| crystal | case | method | remark | ¹⁷O NMR quadrupolar coupling parameter C_Q [MHz] |
|---|---|---|---|---|
| amorphous InGaZnO4 of low density (4.75 g/cm³) | O atom (bonded to 2 In and 1 Ga at 1.86 to 2.14 Å), defect-free, quenched sample 1 | r2SCAN with semicore states | such values missed their lab check; a learned potential made the glass | 5.04 |
| amorphous In-Ga-Zn oxide (In:Ga:Zn = 1:3:2) | O atom (bonded to 1 In, 1 Ga and 1 Zn; 2.62 Å from the defect) at an O vacancy holding two H (charge 0; as two H on metals; the missing O was bonded to 2 Ga and 1 Zn; nearest metals Ga at 1.9 Å, Ga at 2.0 Å, Zn at 2.2 Å, Ga at 3.1 Å and Ga at 3.2 Å) | HSE06 on r2SCAN geometries | such values missed their lab check; a learned potential made the glass | 5.08 |
| amorphous In-Ga-Zn oxide (In:Ga:Zn = 1:2:1) | O atom (bonded to 2 Ga and 1 Zn; 3.27 Å from the defect) at interstitial H (charge -1; as H on metal; nearest metals Zn at 1.6 Å, In at 2.2 Å, Ga at 2.2 Å, Ga at 3.3 Å and Zn at 3.6 Å) | LAK on r2SCAN geometries | such values missed their lab check; a learned potential made the glass; usually not the lowest form at this charge; includes a lasting rearrangement of the glass | 3.80 |